Computed values

crystal, space group, method, shear modulus [GPa], Young's modulus [GPa]
In3Te4, R-3m, r²SCAN+rVV10, 6, 16
Nb2Te3, P21/m, r²SCAN+rVV10, 39, 97
Zn6VO4(PO4)3, P1, r²SCAN, 24, 58
cubic Na3SbSe4, I-43m, r²SCAN, 5, 14
Mg6Cu2In, Immm, LDA, 25, 66
ordered InSb0.5P0.5, P-4m2, r²SCAN+rVV10, 27, 69
Y3Ge7, Cmmm, r²SCAN, 42, 106
PtAl5, I4/mcm, r²SCAN, 64, 162